DFT results

La4Co2Sn5 [C2/m] was studied in r²SCAN, where its atomic volume equals 27 Å³ per atom.
Within HSE, orthorhombic sodium tantalate [#62] (carriers: electrons) is found to have a smallest HSE06 direct gap between the first and second conduction bands near the band edge (up to 5 eV) of 0.02 eV.
Within r²SCAN, Ta3Te2 [R32] is found to have a mass density of 10.85 g/cm^3, a ΔE vs. competing phases of 926 meV per atom, an E$_{coh}$ of 5.08 eV per atom and a total density of states (TDOS) at E$_{F}$ of 1.01 per eV per atom.
Mg4VO5 [I4/m] was studied in r²SCAN+U, where its enthalpy of formation equals -2.9 eV per atom.
Within r²SCAN, Pb$_{2}$ZnZr$_{6}$ [#189] is found to have an enthalpy of formation of -0.3 eV per atom.
Zn$_{2}$NCl [#33] was studied in an optimally tuned hybrid (PBE-based), where its tuned percentage of short-range HF exchange equals 22.8 % and its ⟨r²⟩ − ⟨r⟩² of the Wannier function used for tuning equals 1.55 Å².
Within r²SCAN, V$_{2}$NH [#164] is found to have a mass density of 5.94 g/cm^3, a ΔE vs. competing phases of 91 meV per atom, an E$_{coh}$ of 4.87 eV per atom and a total density of states (TDOS) at E$_{F}$ of 0.61 per eV per atom.
PbSc$_{2}$S [#166] was studied in r²SCAN, where its shear modulus G equals 27 GPa and its modulus of elasticity in tension equals 73 GPa.
Within G0W0 with spin-orbit coupling, In3AlSb4 [P-43m] is found to have a calculated band-gap energy of 0.6 eV.
V$_{2}$Au$_{2}$O$_{7}$ [#15] was studied in r²SCAN+U, where its calculated E$_{g}$^dir equals 0.44 eV.
Zn$_{2}$GeS$_{4}$ [#121] (temperature: 300) was studied in Boltzmann equation in PBEsol, where its average lattice thermal conductivity at room temperature from the Boltzmann transport equation (PBEsol) equals 11.31 W/m-K, its PBEsol Boltzmann-transport lattice thermal conductivity κ$_{l}$ along the lowest-κ direction at room temperature equals 9.23 W/m-K, its ratio of κ$_{ph}$ in the most conductive direction to that in the least conductive (300 K, Boltzmann equation, PBEsol) equals 1.67 and its mean frequency-normalised phonon broadening at room temperature from Boltzmann transport with the PBEsol functional equals 1.27 %.
rock-salt yttrium arsenide [#225] was studied in GGA-PBEsol, where its room-temperature resistivity equals 21 μΩ cm.
Within r²SCAN, calcium magnesium orthosilicate olivine (temperature: 300) is found to have a LTC in the direction of easiest heat flow at room temperature from the phonon Boltzmann equation at the r2SCAN level of 7.77 W/m-K, an average LTC at room temperature excluding isotope scattering, from r2SCAN Boltzmann transport calculations of 6.95 W/m-K, a proportion of heat-carrying phonon scattering due to four-phonon interactions in an r2SCAN BTE calculation at room temperature of 5.0 %, a phonon mean-free-path at a normalised accumulated thermal conductivity of 0.5 at room temperature (Peierls–Boltzmann equation, r²SCAN) of 25.8 nm, a κ$_{lat}$ along the a axis at room temperature from the phonon Boltzmann equation in r2SCAN of 5.08 W/m-K and a b-axis lattice thermal conductivity at room temperature from the Boltzmann transport equation with r2SCAN of 7.77 W/m-K. As measured, it has a thermal conductivity of 3.19 W/(m K) (monticellite, 298 K).
Within AMSET without the carriers' screening of phonons (r²SCAN's bands fitted to HSE06's, with spin-orbit coupling), Ga2SiSe [I-42d] is found to have a ratio of POP to total scattering rate for holes in the pristine crystal at T = 600 K of 88 %, a p-type power factor anisotropy at 600 K (AMSET, best-axis peak over worst-axis value at the same doping) of 1.0, a p-type PF_max (AMSET, best axis, 600 K) of 47.4 μW/(cm K²), a p-type conductivity at p = 10¹⁹ cm⁻³ and 600 K (AMSET) of 53 S/cm and a hole mobility at p = 10¹⁹ cm⁻³ and 600 K (AMSET) of 33 cm²/(V s).
Within r²SCAN, the (101) facet of RhCoAs [#62] is found to have a WF of 4.8 eV.
Within HSE06 with spin-orbit coupling, CuBiP$_{2}$Te$_{6}$ [#148] is found to have a calculated band-gap energy of 0.9 eV.